DFT results

| formula | symmetry | case | functional | remark | result |
|---|---|---|---|---|---|
| beta-Si₃N₄ | - | complex of a titanium atom occupying a silicon lattice site and a carbon atom occupying a silicon lattice site (Ti_Si–C_Si), charge-state-specific ground-state geometry | r2SCAN meta-GGA | the supercell may bias an open shell's anisotropy; not checked against measurements | lowest principal value of the force dipole tensor at defect charge q = +1, Fermi level at the top of the valence band (positive when it dilates the crystal) -4.5 eV; elastic dipole tensor, middle principal component, q = +1, EF at VBM, positive if the defect expands the lattice -2.8 eV; elastic dipole tensor, max. principal value (q = +1, EF at VBM, > 0 for expansion) 16.7 eV |
| θ-Al₂O₃ | - | interstitial zirconium (Zrᵢ), in the energetically most favorable arrangement on its migration route | r2SCAN meta-GGA | a rival form or path lies close; not checked against measurements | lowest principal value of the force dipole tensor at defect charge q = +2, Fermi level at the top of the valence band (positive when it dilates the crystal) 25.8 eV; elastic dipole tensor, middle principal component, q = +2, EF at VBM, positive if the defect expands the lattice 32.3 eV; elastic dipole tensor, max. principal value (q = +2, EF at VBM, > 0 for expansion) 37.1 eV |
| β-Ga2O3 | C2/m | Ti on Ga's site next to Zn on Ga's site, in its lowest form at each charge | r2SCAN meta-GGA | the supercell may bias an open shell's anisotropy; not checked against measurements | lowest principal value of the force dipole tensor at defect charge q = +1, Fermi level at the top of the valence band (positive when it dilates the crystal) 2.8 eV; elastic dipole tensor, middle principal component, q = +1, EF at VBM, positive if the defect expands the lattice 5.2 eV; elastic dipole tensor, max. principal value (q = +1, EF at VBM, > 0 for expansion) 6.2 eV |
| wurtzite BeO | - | complex of a beryllium-site vacancy and a lithium atom occupying a beryllium lattice site (V_Be–Li_Be), charge-state-specific ground-state geometry | DD-r2SCAN | not checked against measurements | lowest principal value of the force dipole tensor at defect charge q = -1, Fermi level at the top of the valence band (positive when it dilates the crystal) 4.6 eV; elastic dipole tensor, middle principal component, q = -1, EF at VBM, positive if the defect expands the lattice 13.0 eV; elastic dipole tensor, max. principal value (q = -1, EF at VBM, > 0 for expansion) 17.7 eV |
| zinc-blende AlAs | F4̄3m, cubic | complex of a silicon atom occupying an aluminum lattice site and an oxygen atom occupying an arsenic lattice site (Si_Al–O_As), charge-state-specific ground-state geometry | DD-r2SCAN | not checked against measurements | lowest principal value of the force dipole tensor at defect charge q = +1, Fermi level at the top of the valence band (positive when it dilates the crystal) -17.6 eV; elastic dipole tensor, middle principal component, q = +1, EF at VBM, positive if the defect expands the lattice -17.6 eV; elastic dipole tensor, max. principal value (q = +1, EF at VBM, > 0 for expansion) 0.7 eV |
| zinc-blende GaAs | F-43m | Cu on Ga's site next to interstitial Li, in its lowest form at each charge | HSE06 hybrid DFT | - | lowest eigenvalue of the elastic dipole tensor in charge state 0 (positive for lattice expansion) -3.4 eV; middle principal value of the elastic dipole tensor Pij at q = 0 (positive = expands the crystal) 2.7 eV; highest principal component of the elastic dipole tensor, P_max (charge state 0, positive for expansion of the host) 2.8 eV |
| cubic InP | F4̄3m, cubic | complex of a tin atom occupying an indium lattice site and a beryllium atom occupying an indium lattice site (Sn_In–Be_In), charge-state-specific ground-state geometry | r2SCAN meta-GGA | - | lowest eigenvalue of the elastic dipole tensor in charge state 0 (positive for lattice expansion) -10.7 eV; middle principal value of the elastic dipole tensor Pij at q = 0 (positive = expands the crystal) -10.6 eV; highest principal component of the elastic dipole tensor, P_max (charge state 0, positive for expansion of the host) -10.2 eV |
| ferroelectric orthorhombic HfO₂ | - | complex of a strontium atom occupying a hafnium lattice site and a scandium atom occupying a hafnium lattice site (Sr_Hf–Sc_Hf), charge-state-specific ground-state geometry | r2SCAN meta-GGA | the pair may not be bound; not checked against measurements | lowest principal value of the force dipole tensor at defect charge q = -3, Fermi level at the top of the valence band (positive when it dilates the crystal) 15.8 eV; elastic dipole tensor, middle principal component, q = -3, EF at VBM, positive if the defect expands the lattice 24.9 eV; elastic dipole tensor, max. principal value (q = -3, EF at VBM, > 0 for expansion) 30.7 eV |
| CaF2 | Fm-3m | O on F's site next to a vacancy of F, in its lowest form at each charge | r2SCAN meta-GGA | not checked against measurements | lowest eigenvalue of the elastic dipole tensor in charge state 0 (positive for lattice expansion) -0.2 eV; middle principal value of the elastic dipole tensor Pij at q = 0 (positive = expands the crystal) 1.0 eV; highest principal component of the elastic dipole tensor, P_max (charge state 0, positive for expansion of the host) 1.2 eV |
| monoclinic ZrO₂ | - | complex of a titanium atom occupying a zirconium lattice site and a carbon atom occupying an oxygen lattice site (Ti_Zr–C_O), charge-state-specific ground-state geometry | DD-r2SCAN | not checked against measurements | lowest principal value of the force dipole tensor at defect charge q = +2, Fermi level at the top of the valence band (positive when it dilates the crystal) -8.0 eV; elastic dipole tensor, middle principal component, q = +2, EF at VBM, positive if the defect expands the lattice -7.1 eV; elastic dipole tensor, max. principal value (q = +2, EF at VBM, > 0 for expansion) 1.5 eV |
| wurtzite ZnO | - | complex of a gallium atom occupying a zinc lattice site and a silver atom occupying a zinc lattice site (Ga_Zn–Ag_Zn), charge-state-specific ground-state geometry | HSE06 hybrid DFT | not checked against measurements | lowest principal value of the force dipole tensor at defect charge q = +1, Fermi level at the top of the valence band (positive when it dilates the crystal) 3.0 eV; elastic dipole tensor, middle principal component, q = +1, EF at VBM, positive if the defect expands the lattice 6.6 eV; elastic dipole tensor, max. principal value (q = +1, EF at VBM, > 0 for expansion) 10.1 eV |
| ordered Hf₀.₅Zr₀.₅O₂ | Pc, monoclinic | complex of a tungsten atom occupying a hafnium lattice site and a magnesium atom occupying a hafnium lattice site (W_Hf–Mg_Hf), ordered alloy, ground-state structure in each charge state | HSE06 hybrid DFT | the supercell may bias an open shell's anisotropy; not checked against measurements | lowest principal value of the force dipole tensor at defect charge q = -2, Fermi level at the top of the valence band (positive when it dilates the crystal) -4.8 eV; elastic dipole tensor, middle principal component, q = -2, EF at VBM, positive if the defect expands the lattice 0.9 eV; elastic dipole tensor, max. principal value (q = -2, EF at VBM, > 0 for expansion) 2.6 eV |
| wurtzite AlN | P6₃mc, hexagonal | complex of a sulfur atom occupying a nitrogen lattice site and a calcium atom occupying an aluminum lattice site (S_N–Ca_Al), charge-state-specific ground-state geometry | DD-r2SCAN | the pair may not be bound; not checked against measurements | lowest principal value of the force dipole tensor at defect charge q = +2, Fermi level at the top of the valence band (positive when it dilates the crystal) 29.2 eV; elastic dipole tensor, middle principal component, q = +2, EF at VBM, positive if the defect expands the lattice 29.5 eV; elastic dipole tensor, max. principal value (q = +2, EF at VBM, > 0 for expansion) 40.1 eV |
| θ-TaN | P-6m2 | interstitial He, in the lowest form on its migration path | DFT (PBEsol) | not checked against measurements | lowest eigenvalue of the elastic dipole tensor (positive for lattice expansion) 5.8 eV; middle principal value of the elastic dipole tensor Pij (positive = expands the crystal) 11.9 eV; elastic dipole tensor, max. principal value (> 0 for expansion) 11.9 eV |
| rutile GeO₂ | - | interstitial tantalum (Taᵢ), in the energetically most favorable arrangement on its migration route | r2SCAN meta-GGA | a rival form or path lies close; not checked against measurements | lowest principal value of the force dipole tensor at defect charge q = +3, Fermi level at the top of the valence band (positive when it dilates the crystal) 41.5 eV; elastic dipole tensor, middle principal component, q = +3, EF at VBM, positive if the defect expands the lattice 53.5 eV; elastic dipole tensor, max. principal value (q = +3, EF at VBM, > 0 for expansion) 56.4 eV |
| α-GaN | - | complex of a germanium atom occupying a gallium lattice site and a calcium atom occupying a gallium lattice site (Ge_Ga–Ca_Ga), charge-state-specific ground-state geometry | HSEsol | not checked against measurements | lowest principal value of the force dipole tensor at defect charge q = +1, Fermi level at the top of the valence band (positive when it dilates the crystal) 9.0 eV; elastic dipole tensor, middle principal component, q = +1, EF at VBM, positive if the defect expands the lattice 14.5 eV; elastic dipole tensor, max. principal value (q = +1, EF at VBM, > 0 for expansion) 14.8 eV |
| 4H-SiC | - | complex of a phosphorus atom occupying a carbon lattice site and an aluminum atom occupying a silicon lattice site (P_C–Al_Si), charge-state-specific ground-state geometry | r2SCAN meta-GGA | not checked against measurements | lowest eigenvalue of the elastic dipole tensor in charge state 0 (positive for lattice expansion) 18.1 eV; middle principal value of the elastic dipole tensor Pij at q = 0 (positive = expands the crystal) 22.4 eV; highest principal component of the elastic dipole tensor, P_max (charge state 0, positive for expansion of the host) 22.4 eV |
| hexagonal La2O3 | P-3m1 | Y on La's site next to Y on La's site, in its lowest form at each charge | r2SCAN meta-GGA | not checked against measurements | lowest eigenvalue of the elastic dipole tensor in charge state 0 (positive for lattice expansion) -12.7 eV; middle principal value of the elastic dipole tensor Pij at q = 0 (positive = expands the crystal) -12.7 eV; highest principal component of the elastic dipole tensor, P_max (charge state 0, positive for expansion of the host) -8.8 eV |
| cubic Sc2O3 | Ia-3 | Zr on Sc's site next to Zr on Sc's site, in its lowest form at each charge | r2SCAN meta-GGA | not checked against measurements | lowest eigenvalue of the elastic dipole tensor in charge state 0 (positive for lattice expansion) 5.3 eV; middle principal value of the elastic dipole tensor Pij at q = 0 (positive = expands the crystal) 6.8 eV; highest principal component of the elastic dipole tensor, P_max (charge state 0, positive for expansion of the host) 9.3 eV |
| cubic Y₂O₃ | Ia3̄, cubic | complex of a nitrogen atom occupying an oxygen lattice site and a nitrogen atom occupying an oxygen lattice site (N_O–N_O), charge-state-specific ground-state geometry | DD-r2SCAN | depends on the cell's size; not checked against measurements | lowest principal value of the force dipole tensor at defect charge q = +4, Fermi level at the top of the valence band (positive when it dilates the crystal) 7.5 eV; elastic dipole tensor, middle principal component, q = +4, EF at VBM, positive if the defect expands the lattice 15.3 eV; elastic dipole tensor, max. principal value (q = +4, EF at VBM, > 0 for expansion) 20.0 eV |
| low quartz (SiO₂) | - | complex of a nitrogen atom occupying an oxygen lattice site and a germanium atom occupying a silicon lattice site (N_O–Ge_Si), charge-state-specific ground-state geometry | HSE06 hybrid DFT | the supercell may bias an open shell's anisotropy; not checked against measurements | lowest principal value of the force dipole tensor at defect charge q = +1, Fermi level at the top of the valence band (positive when it dilates the crystal) -1.0 eV; elastic dipole tensor, middle principal component, q = +1, EF at VBM, positive if the defect expands the lattice 1.4 eV; elastic dipole tensor, max. principal value (q = +1, EF at VBM, > 0 for expansion) 2.2 eV |
| bixbyite In2O3 | Ia-3 | C on O's site next to Mo on In's site, in its lowest form at each charge | HSE06 hybrid DFT | not checked against measurements | lowest principal value of the force dipole tensor at defect charge q = +3, Fermi level at the top of the valence band (positive when it dilates the crystal) 1.5 eV; elastic dipole tensor, middle principal component, q = +3, EF at VBM, positive if the defect expands the lattice 4.6 eV; elastic dipole tensor, max. principal value (q = +3, EF at VBM, > 0 for expansion) 10.5 eV |
| diamond-cubic Ge | - | complex of interstitial hydrogen and a single vacancy (Hᵢ–V_Ge), charge-state-specific ground-state geometry | r2SCAN meta-GGA | the spin is unsure | lowest principal value of the force dipole tensor at defect charge q = -1, Fermi level at the top of the valence band (positive when it dilates the crystal) -6.8 eV; elastic dipole tensor, middle principal component, q = -1, EF at VBM, positive if the defect expands the lattice -6.8 eV; elastic dipole tensor, max. principal value (q = -1, EF at VBM, > 0 for expansion) 1.0 eV |
| rhombohedral LaAlO3 | R-3c | N on O's site next to a vacancy of Al, in its lowest form at each charge | DD-r2SCAN | rough, as the host's stress is far from linear; not checked against measurements | lowest principal value of the force dipole tensor at defect charge q = +2, Fermi level at the top of the valence band (positive when it dilates the crystal) 3.9 eV; elastic dipole tensor, middle principal component, q = +2, EF at VBM, positive if the defect expands the lattice 9.2 eV; elastic dipole tensor, max. principal value (q = +2, EF at VBM, > 0 for expansion) 14.9 eV |
| diamond (C) | - | complex of tin at a substitutional site and nitrogen at a substitutional site (Sn_C–N_C), charge-state-specific ground-state geometry | HSE06 hybrid DFT | - | lowest eigenvalue of the elastic dipole tensor in charge state 0 (positive for lattice expansion) 38.6 eV; middle principal value of the elastic dipole tensor Pij at q = 0 (positive = expands the crystal) 47.7 eV; highest principal component of the elastic dipole tensor, P_max (charge state 0, positive for expansion of the host) 69.4 eV |
| zircon-type ZrSiO₄ | - | complex of a fluorine atom occupying an oxygen lattice site and an aluminum atom occupying a silicon lattice site (F_O–Al_Si), charge-state-specific ground-state geometry | r2SCAN meta-GGA | the supercell may bias an open shell's anisotropy; not checked against measurements | lowest principal value of the force dipole tensor at defect charge q = -1, Fermi level at the top of the valence band (positive when it dilates the crystal) 9.4 eV; elastic dipole tensor, middle principal component, q = -1, EF at VBM, positive if the defect expands the lattice 12.1 eV; elastic dipole tensor, max. principal value (q = -1, EF at VBM, > 0 for expansion) 17.6 eV |